Computed values

A Zn atom (neighbours O at 1.93, 1.96, 2.01 and 2.01 Å; nearest metal Zn at 2.68 Å; 3.13 Å from the defect) at an O vacancy holding one H (charge 0; as H on metal; the missing O was bonded to 1 In and 2 Zn; nearest metals Zn at 1.7 Å, Zn at 2.0 Å, In at 2.3 Å, Zn at 3.0 Å and Zn at 3.1 Å) in amorphous In-Ga-Zn-O (In:Ga:Zn = 1:1:2) was studied in r²SCAN (remark: a learned potential made the glass; this form is never the stable one in HSE06), where its spin-up minus spin-down s-electron count in the atomic PAW sphere equals 0.001 electrons, its p spin population ρ_p inside the atom's PAW sphere equals 0.001 electrons and its net spin of d character in the atom's projector augmented-wave sphere equals 0.002 electrons.
An In atom (neighbours O at 2.13, 2.15, 2.16, 2.17, 2.18 and 2.42 Å; nearest metal Ga at 2.86 Å; 5.12 Å from the defect) at an O vacancy with one H 3.4 Å away (charge 0; as H on metal; the missing O was bonded to 1 Ga and 3 Zn; the metals nearest to the vacant site are Zn at 1.7 Å, Ga at 1.8 Å, Zn at 2.0 Å, In at 3.2 Å and Ga at 3.5 Å) in amorphous In-Ga-Zn oxide (In:Ga:Zn = 3:2:1) was studied in HSE06 on r2SCAN geometries (remark: a learned potential made the glass; this form is never the stable one in HSE06), where its spin-up minus spin-down s-electron count in the atomic PAW sphere equals 0.002 electrons, its p spin population ρ_p inside the atom's PAW sphere equals 0.002 electrons and its net spin of d character in the atom's projector augmented-wave sphere equals 0.002 electrons.
An O atom (neighbours Ga at 1.87 Å (which has 4 O), Ga at 1.92 Å (4 O), In at 2.19 Å (5 O); 2.87 Å from the defect) at an O vacancy (charge +1; the missing O was bonded to 3 Ga; nearest metals Ga at 1.8 Å, Ga at 2.1 Å, Ga at 3.0 Å, Zn at 3.1 Å and Ga at 3.5 Å) in amorphous In-Ga-Zn oxide (In:Ga:Zn = 1:4:1) was studied in r²SCAN (remark: a learned potential made the glass; this form is never the stable one in HSE06), where its spin-up minus spin-down s-electron count in the atomic PAW sphere equals 0.007 electrons and its p spin population ρ_p inside the atom's PAW sphere equals 0.032 electrons.
A Ga atom (neighbours O at 1.85, 1.92, 1.92, 1.94 and 2.02 Å; nearest metal Ga at 2.88 Å; 4.95 Å from the defect) at an O vacancy with one H 2.3 Å away (charge 0; as H on metal; the missing O was bonded to 3 Ga; the metals nearest to the vacant site are Ga at 1.8 Å, Ga at 2.0 Å, Ga at 2.2 Å, Ga at 3.1 Å and Zn at 3.4 Å) in amorphous gallium zinc oxide with an atomic Ga:Zn ratio of 5:1 was studied in LAK on r2SCAN geometries (remark: a learned potential made the glass; this form is never the stable one in HSE06), where its spin-up minus spin-down s-electron count in the atomic PAW sphere equals 0.003 electrons, its p spin population ρ_p inside the atom's PAW sphere equals 0.002 electrons and its net spin of d character in the atom's projector augmented-wave sphere equals 0.001 electrons.
Within HSE06 on r2SCAN geometries, a Ga atom (neighbours O at 1.89, 1.91, 1.93, 1.99 and 2.09 Å; nearest metal Ga at 2.94 Å; 4.52 Å from the defect) at an O vacancy holding one H (charge 0; as H on metal; the missing O was bonded to 3 Ga; nearest metals Ga at 1.8 Å, Ga at 2.1 Å, Ga at 2.1 Å, In at 3.2 Å and Ga at 3.4 Å) in amorphous indium gallium oxide with an atomic In:Ga ratio of 1:5 (remark: a learned potential made the glass; it may ionize in a larger cell; this form is never the stable one in HSE06) is found to have a spin-up minus spin-down s-electron count in the atomic PAW sphere of 0.007 electrons, a p spin population ρ_p inside the atom's PAW sphere of 0.005 electrons and a net spin of d character in the atom's projector augmented-wave sphere of 0.001 electrons.
A Zn atom (neighbours O at 1.97, 1.99 and 1.99 Å; nearest metal Ga at 2.89 Å; 1.75 Å from the defect) at an O vacancy with one H 2.5 Å away (charge 0; as H on metal; the missing O was bonded to 1 Ga and 2 Zn; the metals nearest to the vacant site are Ga at 1.7 Å, Zn at 1.8 Å, Zn at 2.2 Å, Ga at 3.5 Å and Zn at 3.6 Å) in InGaZnO4 (amorphous, low density, 5.24 g/cm³) was studied in r²SCAN (remark: a learned potential made the glass; this form is never the stable one in HSE06), where its spin-up minus spin-down s-electron count in the atomic PAW sphere equals 0.063 electrons, its p spin population ρ_p inside the atom's PAW sphere equals 0.052 electrons and its net spin of d character in the atom's projector augmented-wave sphere equals 0.003 electrons.
Within HSE06 on r2SCAN geometries, an O atom (neighbours Zn at 1.91 Å (which has 3 O), In at 2.14 Å (6 O), In at 2.20 Å (6 O); 2.99 Å from the defect) at an O vacancy holding one H (charge 0; as H on metal; the missing O was bonded to 1 In, 1 Ga and 1 Zn; nearest metals Zn at 1.7 Å, Ga at 1.8 Å, In at 2.3 Å, Zn at 3.4 Å and Zn at 3.5 Å) in amorphous In-Ga-Zn-O (In:Ga:Zn = 5:1:6) (remark: a learned potential made the glass; it may ionize in a larger cell; this form is never the stable one in HSE06) is found to have a spin-up minus spin-down s-electron count in the atomic PAW sphere of 0.006 electrons and a p spin population ρ_p inside the atom's PAW sphere of 0.059 electrons.
An In atom (neighbours O at 2.10, 2.17, 2.24 and 2.35 Å; nearest metal In at 3.16 Å; 2.08 Å from the defect) with the most spin in its sphere at an O vacancy holding one H (charge 0; as H on metal; the missing O was bonded to 2 In and 1 Ga; nearest metals In at 2.1 Å, Ga at 2.2 Å, In at 2.4 Å, Zn at 3.8 Å and In at 3.9 Å) in amorphous In-Ga-Zn-O (In:Ga:Zn = 10:1:1) was studied in HSE06 on r2SCAN geometries (remark: a learned potential made the glass; it may ionize in a larger cell; this form is never the stable one in HSE06), where its spin-up minus spin-down s-electron count in the atomic PAW sphere equals 0.185 electrons, its p spin population ρ_p inside the atom's PAW sphere equals 0.076 electrons and its net spin of d character in the atom's projector augmented-wave sphere equals 0.003 electrons.
Within LAK on r2SCAN geometries, an O atom (neighbours Ga at 1.91 Å (which has 3 O), Ga at 1.92 Å (4 O), Zn at 2.03 Å (5 O), Zn at 2.07 Å (4 O); 3.08 Å from the defect) at an O vacancy holding one H (charge 0; as H on metal; the missing O was bonded to 3 Ga; nearest metals Ga at 1.7 Å, Ga at 1.9 Å, Ga at 2.3 Å, Zn at 3.4 Å and Zn at 3.7 Å) in amorphous gallium zinc oxide with an atomic Ga:Zn ratio of 1:2 (remark: a learned potential made the glass; it may ionize in a larger cell; this form is never the stable one in HSE06) is found to have a spin-up minus spin-down s-electron count in the atomic PAW sphere of 0.010 electrons and a p spin population ρ_p inside the atom's PAW sphere of 0.028 electrons.
Within HSE06 on r2SCAN geometries, an In atom (neighbours O at 2.08, 2.10, 2.18, 2.25, 2.30 and 2.55 Å; nearest metal Ga at 3.11 Å; 2.35 Å from the defect) at an O vacancy with one H 2.4 Å away (charge 0; as H on metal; the missing O was bonded to 1 In and 2 Ga; the metals nearest to the vacant site are In at 1.8 Å, In at 2.4 Å, Ga at 2.6 Å, Zn at 3.0 Å and Ga at 3.5 Å) in amorphous In-Ga-Zn oxide (In:Ga:Zn = 2:1:1) (remark: a learned potential made the glass; this form is never the stable one in HSE06) is found to have a spin-up minus spin-down s-electron count in the atomic PAW sphere of 0.000 electrons, a p spin population ρ_p inside the atom's PAW sphere of 0.002 electrons and a net spin of d character in the atom's projector augmented-wave sphere of 0.005 electrons.
Within r²SCAN, a Zn atom (neighbours O at 1.88, 1.99 and 2.01 Å; nearest metal Ga at 2.70 Å; 1.94 Å from the defect) at an O vacancy with one H 3.4 Å away (charge 0; as H on metal; the missing O was bonded to 1 Ga and 3 Zn; the metals nearest to the vacant site are Ga at 1.6 Å, Zn at 1.9 Å, Zn at 2.4 Å, Zn at 2.5 Å and Zn at 3.3 Å) in amorphous gallium zinc oxide with an atomic Ga:Zn ratio of 1:5 (remark: a learned potential made the glass; the structure isn't a minimum in HSE06; this form is never the stable one in HSE06) is found to have a spin-up minus spin-down s-electron count in the atomic PAW sphere of 0.030 electrons, a p spin population ρ_p inside the atom's PAW sphere of 0.046 electrons and a net spin of d character in the atom's projector augmented-wave sphere of 0.017 electrons.
An H atom (neighbours Zn at 1.64 Å (which has 3 O), Zn at 1.80 Å (3 O); nearest O at 2.85 and 2.92 Å) at an O vacancy holding one H (charge 0; as H on metal; the missing O was bonded to 1 In and 3 Zn; nearest metals Zn at 1.8 Å, Zn at 2.3 Å, Zn at 2.3 Å, In at 3.1 Å and Zn at 3.6 Å) in amorphous In-Ga-Zn-O (In:Ga:Zn = 2:1:2) was studied in LAK on r2SCAN geometries (remark: a learned potential made the glass; this form is never the stable one in HSE06), where its spin-up minus spin-down s-electron count in the atomic PAW sphere equals 0.019 electrons.
Within r²SCAN, a Ga atom (neighbours O at 1.88, 1.93 and 1.97 Å; H at 1.84 Å; nearest metal Ga at 2.93 Å; 1.84 Å from the defect) with the most spin in its sphere at an O vacancy with one H 3.0 Å away (charge 0; as H on metal; the missing O was bonded to 2 Ga and 2 Zn; the metals nearest to the vacant site are Ga at 1.9 Å, Zn at 2.1 Å, Ga at 2.1 Å, Zn at 3.2 Å and Ga at 3.2 Å) in amorphous gallium zinc oxide with an atomic Ga:Zn ratio of 2:1 (remark: a learned potential made the glass; this form is never the stable one in HSE06) is found to have a spin-up minus spin-down s-electron count in the atomic PAW sphere of 0.118 electrons, a p spin population ρ_p inside the atom's PAW sphere of 0.104 electrons and a net spin of d character in the atom's projector augmented-wave sphere of 0.005 electrons.
An In atom (neighbours O at 2.04, 2.10 and 2.12 Å; nearest metal Ga at 3.12 Å; 1.94 Å from the defect) with the most spin in its sphere at an O vacancy holding one H (charge 0; as H on metal; the missing O was bonded to 2 In and 2 Zn; nearest metals In at 1.9 Å, Zn at 2.2 Å, In at 2.3 Å, Zn at 2.3 Å and In at 3.3 Å) in amorphous In-Ga-Zn-O (In:Ga:Zn = 4:2:3) was studied in LAK on r2SCAN geometries (remark: a learned potential made the glass; this form is never the stable one in HSE06), where its spin-up minus spin-down s-electron count in the atomic PAW sphere equals 0.120 electrons, its p spin population ρ_p inside the atom's PAW sphere equals 0.093 electrons and its net spin of d character in the atom's projector augmented-wave sphere equals 0.000 electrons.
An O atom (neighbours Ga at 2.01 Å (which has 5 O), Ga at 2.07 Å (4 O), Ga at 2.11 Å (3 O), In at 2.17 Å (6 O); 2.64 Å from the defect) at an O vacancy holding one H (charge 0; as H on metal; the missing O was bonded to 3 Ga; nearest metals Ga at 1.6 Å, Ga at 1.9 Å, Ga at 2.3 Å, In at 3.3 Å and In at 3.7 Å) in amorphous indium gallium oxide with an atomic In:Ga ratio of 1:2 was studied in HSE06 on r2SCAN geometries (remark: a learned potential made the glass; it may ionize in a larger cell; this form is never the stable one in HSE06), where its spin-up minus spin-down s-electron count in the atomic PAW sphere equals 0.016 electrons and its p spin population ρ_p inside the atom's PAW sphere equals 0.092 electrons.
Within LAK on r2SCAN geometries, a Ga atom (neighbours O at 1.86, 1.88, 1.91, 2.02 and 2.06 Å; nearest metal Ga at 2.90 Å; 4.49 Å from the defect) at an O vacancy with one H 2.9 Å away (charge 0; as H on metal; the missing O was bonded to 3 Ga; the metals nearest to the vacant site are Ga at 1.4 Å, Ga at 1.8 Å, Ga at 2.6 Å, Ga at 3.4 Å and Ga at 3.5 Å) in am-Ga2O3 (remark: a learned potential made the glass; this form is never the stable one in HSE06) is found to have a spin-up minus spin-down s-electron count in the atomic PAW sphere of 0.002 electrons, a p spin population ρ_p inside the atom's PAW sphere of 0.003 electrons and a net spin of d character in the atom's projector augmented-wave sphere of 0.002 electrons.